Computed values

crystal; symmetry; case; functional; remark; result
Mn2Ge; P63/mmc; spins alternating (11-20) planes; PBEsol+SOC; -; "N(E) within ~0.4 eV of EF 0.980 states/eV per atom; largest atomic spin magnetic moment 2.378 Bohr magnetons; largest absolute orbital contribution to an atom's magnetic moment 0.018 Bohr magnetons; energy difference ΔE with respect to the ferromagnetically initialised state 8.57 meV per Mn atom"
trigonal ZnGeSe; P3m1; -; DFT (PBEsol); -; volume 19 Å³ per atom
Ga2SSeTe; Pm; -; PET-OMat-S+D3(BJ) (machine-learned potential); -; B0 31 GPa
orthorhombic CClF3; Cmc2_1; under 4 GPa; PBEsol+D3(BJ); -; softest optical mode frequency at q = 0 (negative if unstable) 51.53 cm-1
tetragonal PbSe; I4/mmm; -; OFR2; -; 50th-percentile optical transition energy 2.838 eV
IrNi2Si6; I4/mmm; -; DFT-LDA; -; N(E) within ~0.2 eV of EF 0.171 states/eV per atom
ZnAt2; I-42d; -; HISS; -; calculated band-gap energy 3.1 eV
Hg4Ag5; I4/mmm; -; SevenNet-0 (machine-learned potential); -; volume 20 Å³ per atom
H-phase AlTi2C; -; +2% strain applied along the [0001] axis; DFT (PBEsol); -; volume 14 Å³ per atom
Pb2SSe; -; free-standing 2D crystal, both in-plane lattice constants changed by +1.6%; DFT-LDA; doubtful; E_vac − E_CBM 3.4 eV
cubic Nb12As3P; Fm-3; -; DFT (PBEsol); doubtful: the average over energy may be far from the value at the Fermi level itself, and can even change the other way; N(E) within ~0.4 eV of EF 0.653 states/eV per atom
trigonal In2CoAu2Ag; P3m1; -; MACE-MPA-0 (machine-learned potential); -; formation energy per atom 0.1 eV per atom